Cs3PS2Se (space group Cc, monoclinic) by PET-MAD-S 1.6 (machine-learned potential) → transverse speed of sound in a polycrystal 1.306 km/s, elastic Debye temperature 131.4 K
ordered Sn0.25Ge0.75Te (space group Pmmm, orthorhombic) by r²SCAN → lattice constant a 4.287 Å, lattice constant b 6.087 Å, lattice constant c 8.598 Å, density 6.270 g/cm³, mean distance to the nearest neighbour 3.003 Å
Mo2S2Se4Ti (space group P3m1, trigonal) by HSE06+D3(BJ) → calculated band gap 0.00 eV
S6SnVZr (space group P3m1, trigonal) by r²SCAN+rVV10 → largest spin moment on one atom 1.359 μB
PSnTe2Y4 (space group Imma, orthorhombic), C2/m order with 62% unlike pairs by HSE → calculated band gap 0.00 eV
Ni2GeO4 (space group Fd-3m), at 5 GPa by r²SCAN → net magnetic moment 0.57 μB/atom
Mn5MoSi2 (space group P-4m2) by PET-OMat-S (machine-learned potential) → bulk modulus 210 GPa
Hf3TaAl2C2 (space group P-3m1), P-3m1 order with 17% unlike pairs by DFT-LDA → density of states within about 0.4 eV of the Fermi level 0.321 states/eV per atom